Formula	System	Theory	Remark	Thermodynamic transition level ε(-1/-2) relative to the 4H-SiC valence band maximum [eV]
a C dangling bond (backed by three Si) with Al in place of the C near the interface of SiO2 on the polar faces of 4H-SiC	0.9 Å into the 4H-SiC from interface 2, the C face, (000-1), of 4H-SiC against SiO2	r2SCAN	one site in one model; one charge is only metastable; its depth differs with its charge; the same calculation in HSE06 missed its lab check	3.04